Calculated properties

MgCdS2 (R3m), neutral Cd vacancy (site 1 of 2), 32-atom cell; hybrid DFT (HSE06); computed widest band gap in the vicinity of the Fermi level 2.094 eV; computed energy separation between the highest filled and lowest empty states 0.160 eV; net μ_spin per cell 2 μB; max. atomic spin moment m_s 0.439 μB
ordered InP0.125As0.875 (Cm, no. 8), Sb substituting for As (site 4 of 7), substitution level 1/21; HISS+SOC; computed widest band gap in the vicinity of the Fermi level 0.498 eV; computed energy separation between the highest filled and lowest empty states 0.498 eV
Mg2AgInS4 (I-42m, no. 121), Sb substituting for Mg, substitution level 1/10; r2SCANh; computed widest band gap in the vicinity of the Fermi level 2.264 eV; max. atomic spin moment m_s 0.030 μB
Cs4AgI3 (Cmmm, no. 65); r2SCANh; computed widest band gap in the vicinity of the Fermi level 2.857 eV; computed energy separation between the highest filled and lowest empty states 2.857 eV
K3YCl6 (R-3, no. 148), S substituting for Cl, substitution level 1/24; DD-PBE0 (remark: doubtful); computed widest band gap in the vicinity of the Fermi level 4.569 eV
In3Al3P5Sb (Cm, no. 8), neutral P vacancy (site 4 of 5), 36-atom supercell; DFT (LDA); computed widest band gap in the vicinity of the Fermi level 0.243 eV; computed energy separation between the highest filled and lowest empty states 0.000 eV
La3InO6 (Cmc2_1, no. 36), S substituting for O (site 4 of 4), substitution level 1/24; r2SCAN+D3(BJ)-ATM; computed widest band gap in the vicinity of the Fermi level 3.086 eV; computed energy separation between the highest filled and lowest empty states 3.086 eV
rubidium metaarsenite (RbAsO2) (Pbcm, no. 57), neutral interstitial Li atom, 32-atom supercell; DFT (r2SCAN); computed widest band gap in the vicinity of the Fermi level 3.122 eV; computed energy separation between the highest filled and lowest empty states 0.451 eV
ecandrewsite (zinc metatitanate); hybrid DFT (HSE06); computed widest band gap in the vicinity of the Fermi level 4.863 eV; computed energy separation between the highest filled and lowest empty states 4.863 eV; vs lab value: band gap = 3.06 eV
W3Se2Te4 (P-6m2, no. 187); optB88-vdW; computed widest band gap in the vicinity of the Fermi level 0.353 eV; computed energy separation between the highest filled and lowest empty states 0.353 eV
La2PbTiO6 (R3); hybrid DFT (HSE06); computed widest band gap in the vicinity of the Fermi level 3.651 eV; computed energy separation between the highest filled and lowest empty states 3.651 eV
magnesium selenate (MgSeO4) (I-4, no. 82); hybrid DFT (HSE06); computed widest band gap in the vicinity of the Fermi level 6.330 eV; computed energy separation between the highest filled and lowest empty states 6.330 eV